polar orthorhombic Pca21 phase of ZrO₂ with sulfur on 6.25% of the anion sites, unstrained Zr₃₂O₆₀S₄ supercell by r²SCAN+rVV10 => mean polar displacement of the anions from their fluorite sites 0.365 Å
La-doped polar orthorhombic ZrO₂ (Pca2₁) with La on 6.25% of cation sites and charge-compensating vacancies on 1.56% of O sites, (111) thin film under -3% biaxial strain, one quasirandom Zr₃₀La₂O₆₃ supercell by r²SCAN+rVV10 => mean polar displacement of the anions from their fluorite sites 0.264 Å, average in-plane stress (positive = tensile, negative = compressive) -11.1 GPa
polar orthorhombic (Pca21) HfO2 with La on 12.5% of the cation sites and F on 6.25% of the anion sites, stress-free, one quasi-random Hf28La4O60F4 cell by r²SCAN+rVV10 => mean polar displacement of the anions from their fluorite sites 0.271 Å